Computed values

ordered HgTe0.5S0.5 [P4/mmm, no. 123] was studied in SCAN, where its density of states N(E) averaged over approximately EF ± 0.2 eV equals 0.447 states/eV per atom and its mean Fermi speed equals 7.230 10⁵ m/s.
Al4N2AsP [P3m1, no. 156] (at 10 gigapascals) was studied in DFT-r2SCAN, where its density of states N(E) averaged over approximately EF ± 0.2 eV equals 0.176 states/eV per atom.
ZrNb2MoGe4 [R-3m] was studied in DFT-PBEsol, where its density of states N(E) averaged over approximately EF ± 0.2 eV equals 0.848 states/eV per atom.
Within DFT-PBEsol, C54 titanium disilicide (+2.25% shear deformation between [100] and [001]) is found to have a density of states N(E) averaged over approximately EF ± 0.2 eV of 0.367 states/eV per atom, an E_strain of 2.614 meV per atom and a stress in shear of 2.623 GPa.
CaPdCuGa2 [I-4m2, no. 119] (at 7.5 gigapascals) was studied in DFT (LDA), where its density of states N(E) averaged over approximately EF ± 0.2 eV equals 0.500 states/eV per atom.
Within DFT-PBEsol, Zr2MnZn [P4/mmm] (at 5 GPa) is found to have a density of states N(E) averaged over approximately EF ± 0.2 eV of 0.759 states/eV per atom and a mean Fermi speed of 3.507 10⁵ m/s.
Within DFT-r2SCAN, La2Pd2Ag [Cmmm, no. 65] (biaxial ε∥ = -2%, (001) plane) is found to have a density of states N(E) averaged over approximately EF ± 0.2 eV of 0.661 states/eV per atom, an E_strain of 7.600 meV per atom and a mean in-plane stress σ∥ (positive = tensile) of -2.429 GPa.
ZrTa2Ti3Ge2Si [Amm2, no. 38] was studied in optB86b-vdW, where its density of states N(E) averaged over approximately EF ± 0.2 eV equals 0.370 states/eV per atom.